We ran rev-vdW-DF2 on the MoF₂/Mo(111) adsorption system and found that its net Bader charge on the adsorbate is -0.87 e, its work function change on adsorption (one adsorbate per 1.2 nm²) is 0.43 eV and its highest harmonic wavenumber of the adsorbate is 443 cm-1. When the AlCl₂/Ru(0001) adsorption system is calculated with rev-vdW-DF2 (remark: some starts fell apart, so it may be short-lived), the net Bader charge on the adsorbate is 0.49 e, the work function change on adsorption (one adsorbate per 1.02 nm²) is 0.42 eV and the highest harmonic wavenumber of the adsorbate is 527 cm-1.